Calculated properties

We ran HSE06 on Be3Zn2CdSe3Te3 (P31m, trigonal) (remark: doubtful: it includes the strain energy of another functional's geometry) and found that its mixing energy relative to BeCdSeTe and BeZnSeTe in the P3m1 structure is -2.214 meV per atom.